formula	system	functional	remark	result
the gas-phase dissociative ionization e⁻ + InF3(thf) → InF3 + THF⁺ + 2 e⁻	thf: tetrahydrofuran	ωB97M-V//ωB97X-D3(BJ)	not checked against measurements	thermochemical threshold Eth(0 K) 10.56 eV
Al–ligand bond cleavage in Al(N(CH3)3)* to give Al* + N(CH3)3* on Ir(111)	-	harmonic transition-state theory on rev-vdW-DF2	this method missed its lab check on barriers	base-10 logarithm of the forward reaction rate constant in s⁻¹ at 200 °C -0.3; base-10 logarithm of the forward reaction rate constant in s⁻¹ at 300 °C 2.1; base-10 logarithm of the forward reaction rate constant in s⁻¹ at 400 °C 3.8; base-10 logarithm of the per-site reverse rate constant in s⁻¹ at 300 °C and unit coverages 6.6
bare α-Al2O3(0001)	band of the antisymmetric C-H stretch of CH3 bonded to Si (the higher in wavenumber of 2 such; 3 modes per cell) at the reacting site after the step SiMe3(NMe2) → SiMe3* + NMe2*, 1.4 nm² cell	r²SCAN+rVV10	not checked against measurements; the product may have lower forms	IR intensity per cell with the field normal to the surface 0.5 km/mol
Ru(0001) (clean surface)	O atom (in C13H17HfO; bonded to C and Hf, and to Ru of the surface) of reacted Hf(MeCp)2Me(OMe) (split into C13H17HfO (on Ru) and CH3 (on Ru)), coverage = 0.63/nm2	PBEsol ΔSCF on r²SCAN+rVV10 geometries	its lab check passed, but had no case like this; other products may be lower	O 1s binding energy (referenced to the Fermi level, calibrated to one measured line) 531.80 eV
amorphous oxide with a metal composition of In:Ga:Zn = 4:1:1	O atom (bonded to 2 In and 1 Ga; to 2 In, 1 Ga and 1 Zn without the defect; 2.81 Å from the defect) at an O vacancy holding two H (charge +2; as one H on metal and a hydroxyl; the missing O was bonded to 2 In, 1 Ga and 1 Zn; nearest metals In at 1.6 Å, Ga at 2.4 Å, In at 2.5 Å, Zn at 2.8 Å and In at 3.7 Å)	HSE06 on r²SCAN geometries	such values missed their lab check; a learned potential made the glass	NQCC C_Q for ¹⁷O 5.13 MHz
interstitial H near the interface of Al2O3 on Si(001)	0.2 Å into the Si from interface 2, the lower (001) face of Si against Al2O3, bonded to 1 O at charge +1, bonded to 1 Si at charge -1	HSE06 hybrid DFT	one site in one model; a metastable level; this method missed its lab check; includes rebonding	optical (vertical) transition level ε_opt(0→+1) above the valence band edge of Si 0.09 eV; structural relaxation energy after vertical charging, q = 0 to q = +1 0.85 eV; mass-weighted distortion ΔQ (+1/0) 7.0 amu^½ Å
gas-phase dissociation SiEtCl⁻ → SiEt + Cl⁻	-	ωB97M-V//ωB97X-D3(BJ)	not checked against measurements	E_diss at 0 K 1.84 eV
rock salt Al0.83Sc0.17N with Lu on 8.33% of the cation sites	stress-free, one quasi-random Al36Sc8Lu4N48 cell	r2SCAN meta-GGA	the same calculation in r2SCAN+rVV10 missed its lab check	total energy relative to the wurtzite structure 250.0 meV per formula unit
Zr(NMe2)4 adsorbed on a free monolayer of MoS2, with one top S in 16 missing	molecular adsorption, coverage 0.72 nm⁻²	RPBE-D3//r²SCAN+rVV10	not checked against measurements; the gap nearly closes, so it's sensitive to the cell and method; a bond of the surface opens	adsorption energy (negative if bound) -0.97 eV
amorphous Ta2O5 with 4.7 OH per nm²	reaction [C2H3O2]* + Ru(tmm)(CO)3 → [C2H3O2]Ru(tmm)(CO)2* + CO (Ru(tmm)(CO)3 = tricarbonyl(trimethylenemethane)ruthenium) at a full inhibitor layer of acetic acid (bound by AcOH + OH* → C2H3O2* + H2O; 3.9 per nm²), less one molecule per cell,, 1.27 nm² cell	ωB97M-V//r²SCAN+rVV10	not checked against measurements; from a constrained structure, not a true saddle; one patch of a glass that a learned potential made; the slab has a lower form	ΔETS (vs. separated reactants) 0.70 eV; activation barrier from the adsorbed state 1.91 eV
CHCCHCCH* → CHCCH* + CHC* on Mo(321)	-	r²SCAN+rVV10//rev-vdW-DF2	not checked against measurements	energy of reaction with all species adsorbed separately -0.71 eV
clean a-HfO2 surface	MoCl5 adsorbed, lateral cell area: 1.19 nm²	r²SCAN+rVV10	one patch of a glass that a learned potential made	E_ads of the molecule (negative = bound) -3.35 eV
bare Pt(111) slab	reaction MoO2Cl2 → MoO2Cl* + Cl* at a full inhibitor layer of bis(dimethylamino)dimethylsilane (bound by SiMe2(NMe2)2 → SiC6H17N2* + ½ H2; 1.2 per nm²), less one molecule per cell,, lateral cell area: 1.67 nm²	r²SCAN+rVV10	not checked against measurements	ΔETS (vs. separated reactants) -1.87 eV; ΔETS, inhibited minus uninhibited surface, each at its best site -0.27 eV; reaction energy to the adsorbed products, relative to the separated reactants -2.11 eV
Si–H bond-breaking reaction of SiGe with HF in aqueous media (cluster model: Si(GeH3)2(SiH3)–H)	explicit solvation by 3 further H2O, 1 mol dm⁻³ etchant, by an associative mechanism	ωB97M-V/SMD//B3LYP-D4	this method missed its lab check	ΔE_elec of the reactant complex vs. separated reactants -24.2 kJ mol⁻¹; electronic energy of the first saddle point (Si–F bond making with 2 H transfers) relative to the separated-reactant asymptote 31.1 kJ mol⁻¹; electronic energy of the adduct intermediate relative to the separated reactants 29.2 kJ mol⁻¹; electronic energy change from the separated reactants to the second transition state, in which the Si–H bond is cleaved and H is transferred 49.9 kJ mol⁻¹; electronic energy of the post-reactive complex measured from the reactants at infinite separation -53.7 kJ mol⁻¹
Ca-doped m-HfO2 (P21/c), 3.12 cat% Ca, with 1.56% compensating O vacancies	0% biaxial strain relative to the polar phase's (111) plane, lowest-energy orientation for this phase, one Hf31CaO63 SQS cell	r2SCAN meta-GGA	not checked against measurements; the monoclinic phase is strongly distorted	shortest cell edge in the pseudocubic setting 5.065 angstrom; median of the three pseudocubic lattice parameters 5.173 angstrom; longest pseudocubic axis 5.414 angstrom
the gas-phase reaction Ru(Me-amd)2(CO)2 + NH3 → Ru(NH2)(Me-amd)(CO)2 + HMe-amd	Me-amd: N,N'-dimethylacetamidinato	ωB97M-V//PBE0-D3(BJ)	not checked against measurements	reaction enthalpy change, ΔH_rxn (298 K) 123.0 kJ mol⁻¹; Gibbs free energy of reaction at 298 K and 1 bar 109 kJ mol⁻¹; Gibbs free energy of reaction at 500 K and 1 bar 97 kJ mol⁻¹; Gibbs free energy of reaction at 700 K and 1 bar 85 kJ mol⁻¹